Task: estimate the r2SCAN with HSE06 band edges result for substitutional lithium on the beryllium site in ZnBe2Se3 (Cc) (Wyckoff position 4a at (0.0, 0.25, 0.5), chemical potentials most favourable to the defect).
Answer: formation energy with Fermi level at valence band top (charge 0) 1.43 eV and formation energy with Fermi level at valence band top (charge -1) 1.53 eV

Task: estimate the r2SCAN with HSE06 band edges result for substitutional fluorine on the sulfur site in Ag2ZnSiS4 (Pc) (Wyckoff position 2a at (0.82, 0.34, 0.72), chemical potentials most favourable to the defect).
Answer: formation energy with Fermi level at valence band top (charge +1) -0.24 eV, formation energy with Fermi level at valence band top (charge 0) 2.45 eV and formation energy with Fermi level at valence band top (charge -1) 4.53 eV

Task: estimate the r2SCAN+rVV10 with HSE06 band edges result for substitutional silicon on the aluminum site in CdAlAsSe (R3m) (optimal growth conditions for forming the defect).
Answer: formation energy with Fermi level at valence band top (charge +1) -0.59 eV, formation energy with Fermi level at valence band top (charge 0) 1.40 eV and formation energy with Fermi level at valence band top (charge -1) 3.61 eV

Q: What does r2SCAN with HSE06 band edges give for a missing barium atom in BaPdTeO6 (P312) (host decomposition products as atomic reservoirs)?
A: The formation energy with Fermi level at valence band top (charge +2) is 4.96 eV, the formation energy with Fermi level at valence band top (charge -1) is 5.96 eV and the formation energy with Fermi level at valence band top (charge -2) is 6.90 eV.

Q: What does r2SCAN with HSE06 band edges give for La on Si's site in Si2ON2 (Cmc21) (in the growth that favours it most) (remark: further charges may be stable)?
A: The formation energy with Fermi level at valence band top (charge 0) is 6.30 eV, the formation energy with Fermi level at valence band top (charge -1) is 8.36 eV and the formation energy with Fermi level at valence band top (charge -2) is 15.43 eV.

Task: estimate the r2SCAN with HSE06 band edges result for interstitial hydrogen in K2Ca6Si4O15 (P2/c) (optimal growth conditions for forming the defect).
Answer: formation energy with Fermi level at valence band top (charge +1) -1.89 eV, formation energy with Fermi level at valence band top (charge 0) 3.28 eV and formation energy with Fermi level at valence band top (charge -1) 6.61 eV

Q: What does r2SCAN+rVV10 with HSE06 band edges give for interstitial hydrogen in BiAl2Se4 (P4/nnc) (optimal growth conditions for forming the defect)?
A: The formation energy with Fermi level at valence band top (charge +1) is 0.23 eV, the formation energy with Fermi level at valence band top (charge 0) is 2.33 eV and the formation energy with Fermi level at valence band top (charge -1) is 4.10 eV.

Q: What does r2SCAN+rVV10 with HSE06 band edges give for interstitial sulfur in BaTeS3 (Pnma) (optimal growth conditions for forming the defect) (remark: further charges may be stable)?
A: The formation energy with Fermi level at valence band top (charge +2) is -0.46 eV, the formation energy with Fermi level at valence band top (charge +1) is 0.37 eV, the formation energy with Fermi level at valence band top (charge 0) is 0.89 eV, the formation energy with Fermi level at valence band top (charge -1) is 2.89 eV and the formation energy with Fermi level at valence band top (charge -2) is 4.96 eV.